Compound; Space group; Method; Calculated band gap [eV]
TiHf₄C₂N₃; #71; TM; 0.0
CuV₂; #69; LDA; 0.0